Compound	Space group	Case	Theory	Substitution energy [eV]
monoclinic Bi2SnBa2	Cc	Sr at the Ba position (SrBa) (7-fold site), 1 of 12 replaced	HSE06	0.31